Calculated properties

HSE06+D3 run on ZrSn2S5Se [Cm], sheet, 1L finished: ionization potential (IP) = 6.8 eV
TM run on Ba4N2HBr [R-3m], (11-20) surface, d_slab = 4.0 Å finished: ionization potential (IP) = 2.2 eV
DFT (LDA) run on Li4BaBi2 [R-3m], (10-11) surface, d_slab = 12.4 Å finished: ionization potential (IP) = 3.3 eV
HSE12s+SOC run on TaWReS6 [Cm], sheet, 2 layers thick (remark: doubtful) finished: ionization potential (IP) = 5.7 eV
DFT-PBEsol run on SrS, (001) film, approx. thickness 15 Å, Pb instead of the outermost Sr finished: ionization potential (IP) = 4.7 eV
r²SCAN+D3(BJ) run on Janus SnSSe [P3m1], sheet, 2 layers (remark: doubtful) finished: ionization potential (IP) = 6.7 eV
DFT-HSE06 run on Tl2ReCl2Br4 [C2/m], (1 1 0) surface, d_slab = 5.7 Å (remark: not the ground state) finished: ionization potential (IP) = 6.7 eV
vdW-DF-C09 run on BaAgInP2 [C2/m], (1 1 0) surface, d_slab = 8.1 Å finished: ionization potential (IP) = 3.2 eV
DFT-r2SCAN run on NaAcPo2 [R-3m], (11-20) surface, d_slab = 7.2 Å finished: ionization potential (IP) = 4.1 eV
HSEsol run on Li4ZnN2 [R-3m], (11-20) surface, d_slab = 5.4 Å finished: ionization potential (IP) = 4.4 eV
DFT-HSE06 run on ScBi3O6 [P2_1/c], (0 1 0) surface, d_slab = 6.2 Å finished: ionization potential (IP) = 6.1 eV
DFT-HSE06 run on SrRuNiO6 [P312], (11-20) surface, d_slab = 5.0 Å finished: ionization potential (IP) = 7.4 eV
rev-vdW-DF2 run on PbHfO3 [R-3], (11-20) surface, 8.5 Å film finished: ionization potential (IP) = 6.2 eV
sX-LDA run on Rb2PdCl3I [Amm2], (1 1 0) surface, d_slab = 10.3 Å finished: ionization potential (IP) = 6.1 eV
DFT-HSE06 run on ordered Ge0.6Si0.4 [I4_1/amd], (0 0 1) surface, H-terminated 7.0 Å slab finished: ionization potential (IP) = 5.4 eV
HISS run on SrAuSbSe3 [P2_1/m], (0 1 0) surface, d_slab = 4.0 Å finished: ionization potential (IP) = 5.1 eV
HLE17 run on TlAt [Fm-3m], (0 0 1) surface, d_slab = 3.5 Å finished: ionization potential (IP) = 6.3 eV
MS-B86bl run on Sr2P [R-3m], (11-20) surface, d_slab = 8.8 Å finished: ionization potential (IP) = 2.3 eV
HLE17 run on ZrRhAs [F-43m], (1 1 0) surface, d_slab = 10.7 Å finished: ionization potential (IP) = 4.4 eV
DFT-HSE06 run on Pb3SeTe2 [C2/c], (0 1 0) surface, d_slab = 20.2 Å finished: ionization potential (IP) = 4.9 eV
HISS run on Tl2HgGeTe4 [I-42m], (100) surface, 4.2 Å film finished: ionization potential (IP) = 5.6 eV
DFT (LDA) run on ordered Mg0.4Zn0.6S0.4Te0.6 [R3m], (11-20) surface, d_slab = 8.4 Å finished: ionization potential (IP) = 5.7 eV
rev-vdW-DF2 run on CoSBr [C2/m], sheet, 2 layers thick finished: ionization potential (IP) = 5.7 eV
DFT-r2SCAN run on NaBTiO4 [I-4], (1 0 0) surface, d_slab = 4.9 Å finished: ionization potential (IP) = 5.9 eV
r²SCAN+SOC run on BaZnSn [P6_3/mmc], (11-20) surface, d_slab = 9.3 Å finished: ionization potential (IP) = 3.2 eV
DFT-HSE06 run on Ag2HgGeSe2Te2 [Fmm2], (110) surface, 15.3 Å film finished: ionization potential (IP) = 5.7 eV
DFT-HSE06 run on Na2AuCoO4 [Amm2], (010) surface, 7.2 Å film (remark: not the ground state) finished: ionization potential (IP) = 5.7 eV
DFT (LDA) run on Ca2ZnO3 [Cmc2_1], (1 0 0) surface, d_slab = 11.2 Å finished: ionization potential (IP) = 3.6 eV
r²SCAN+D3(BJ)-ATM+SOC run on ordered WS1.5Te0.5 [P2/m], sheet, 1L (remark: doubtful) finished: ionization potential (IP) = 4.8 eV
DFT-PBEsol run on MoO2Cl2, N-on-O substitution (NO) (site 2 of 2) in a sheet, site fraction 1/8 finished: ionization potential (IP) = 7.5 eV
DFT-r2SCAN run on GaAlN2, (010) film, about 8 Å thick, with B for the outermost Ga finished: ionization potential (IP) = 5.2 eV
r²SCAN+rVV10 run on MnPd2O6 [P-31m], sheet, 2 layers thick finished: ionization potential (IP) = 8.0 eV